DFT results

formula; space group; system; method; remark; result
TiNb2Mo4Al; R-3m; neutral aluminum antisite on the molybdenum site (Al_Mo) (14-fold site), 32-atom cell, from the pure elements; DFT (r2SCAN); -; E_form -0.64 eV
(0 0 1) BaPt4In6 surface; I-42m; 5.0 Å film; DFT-PBEsol; -; E_surf 1.07 J m⁻²
WMo5Co7; R3m; tantalum at the tungsten position (Ta_W), 1 in 4; DFT-PBEsol; -; "DOS within ~0.4 eV of EF 1.165 states/eV per atom; spin polarization around the Fermi energy -3.88 %; net spin magnetisation per cell 5.691 μB; largest local magnetic moment (spin contribution) 0.863 μB"
LaH2I; R-3m; sheet, 1 layer; HSEsol; -; electron affinity (EA) 3.54 eV
YAuSi; P63mc; neutral Si vacancy, 24-atom cell, from the pure elements; PET-OMat-S (machine-learned potential); -; E_form 1.70 eV
RbKPdC2; P3m1; silicon at the carbon position (Si_C) (site 2 of 2), 1 in 12; hybrid DFT (HSE06); -; "calculated maximum gap around the Fermi energy 1.774 eV; calculated occupied-unoccupied gap 1.774 eV"
Al3GaSbAs3; R3m; -; DFT-PBEsol; -; atomic volume 24.4 Å³/atom
Ta3Nb2TiC6; P1; neutral C vacancy (site 3 of 6), 24-atom cell, from the pure elements; DFT (r2SCAN); -; E_form 0.70 eV
Ni7GaAs2; I4/mmm; (100) surface, 5.4 Å film; hybrid DFT (HSE06); doubtful: the cells may differ in a second way, such as a distortion that only some of them made, so their differences needn't come from the stated change; DOS within ~0.2 eV of EF 0.338 states/eV per atom
Lu2NbVO8; I-4m2; -; DFT (r2SCAN); -; "directionally averaged hole effective mass (harmonic mean) 4.903 m0; median of the energy distribution of optical transitions 8.146 eV; energy of mixing ΔE_mix (reference states: LuVO4 and LuNbO4, both in space group I41/amd) 0.923 meV/atom"
ZrAu2Al; Fm-3m; (110) surface, 4.6 Å film; HSEsol; -; work function φ 4.27 eV
FeMnAl2; P4/mmm; zinc at the iron position (Zn_Fe), 1 in 8; GAM; -; "DOS within ~0.4 eV of EF 0.938 states/eV per atom; spin polarization around the Fermi energy -61.62 %"
FrBe2BO3F2; R32; neutral Fr vacancy, 36-atom cell; LAK; -; "calculated maximum gap around the Fermi energy 6.327 eV; calculated occupied-unoccupied gap 0.000 eV"
ZrNbAlC; P-3m1; tin at the aluminum position (Sn_Al), 1 in 8; rev-vdW-DF2; doubtful: it includes the strain energy of another functional's geometry; energy of substitution -0.17 eV
Ta4V2Si5; C2/c; antimony at the silicon position (Sb_Si) (next to 3 Si, 5 Ta and 2 V), 1 in 20; DFT (LDA); doubtful: it includes the strain energy of another functional's geometry; energy of substitution 2.50 eV
SrMg2Ir2; -; (100) film, about 11 Å thick (on the ordered crystal's own axes), with Co for the outermost Ir; DFT-PBEsol; -; work function φ 3.38 eV
(0 1 0) Hf2NbWC4 surface; C2/m; 6.3 Å film; DFT-PBEsol; -; work function φ 3.85 eV
MgAu4Zn2Al; R-3m; (10-10) surface, 6.5 Å film; DFT (r2SCAN); -; DOS within ~0.2 eV of EF 0.342 states/eV per atom
(0 1 0) Sc6Se5 surface; C2/m; 11.3 Å film; DFT-PBEsol; -; DOS within ~0.2 eV of EF 0.765 states/eV per atom
Hf2PdCu2; P4/mbm; -; vdW-DF; doubtful: it includes the strain energy of another functional's geometry; formation energy -0.27 eV/atom
SiSbSe3; -; sheet; DFT (r2SCAN); -; valence band maximum below the vacuum level 5.60 eV
ordered GeS0.2Se0.6Te0.2; R3m; -; PET-OMat-S (machine-learned potential); -; atomic volume 24.2 Å³/atom
(11-20) Ga2Al2BAs5 surface; R3m; 3.9 Å film; r2SCAN+rVV10; -; E_surf 0.63 J m⁻²
PdSe2; Pa-3; tin at the palladium position (Sn_Pd), 1 in 8; mBEEF; doubtful: it includes the strain energy of another functional's geometry; energy of substitution 0.77 eV